{"formula": "In-doped Σ3 (112)[11̄0] symmetric tilt grain boundary of fcc Cu", "case": "one solute atom per 0.63 nm²", "xc": "PBEsol", "remark": "only its sign in r2SCAN was checked against measurements", "Rice-Wang change in the work of separation per solute atom (negative if embrittling) (solute at its most stable site on either fracture surface) [eV]": -0.91}
{"formula": "F-segregated Rh(111)/wz-AlN(0001̄) coincidence interface, N-terminated", "case": "one solute atom per 0.75 nm², matched at 4:3 surface cells, rotated by 30°, AlN strained by -0.1% and -0.1%", "xc": "r2SCAN", "remark": "this method missed its lab check; an idealized interface, with no sites tried inside the AlN; a lower, rearranged form isn't counted; a lower, rearranged form on a fracture surface isn't counted", "Rice-Wang change in the work of separation per solute atom (negative if embrittling) (solute on the Rh fracture surface) [eV]": -1.98, "change in the work of separation per area (solute on the Rh fracture surface) [J/m²]": -0.42}
{"formula": "C segregated at the Σ5 (310)[001] symmetric tilt grain boundary in fcc Rh", "case": "one solute atom per 0.91 nm²", "xc": "r2SCAN", "remark": "only its sign was checked against measurements", "Rice-Wang change in the work of separation per solute atom (negative if embrittling) (solute left where the cleavage finds it) [eV]": -0.50, "change in the work of separation per area (solute left where the cleavage finds it) [J/m²]": -0.09}
{"formula": "Si substituting for Al at the coincidence interface of NiAl(110) with bcc Ta(110)", "case": "one solute atom per 0.70 nm², matched at 2:3 surface cells, rotated by 0°, Ta strained by 0.1% and 0.1%", "xc": "RPBE", "remark": "the same calculation in r2SCAN missed its lab check; an idealized interface, with no sites tried inside the Ta; the conductor would break within itself first", "Rice-Wang change in the work of separation per solute atom (negative if embrittling) (solute on the Ta fracture surface) [eV]": 1.34}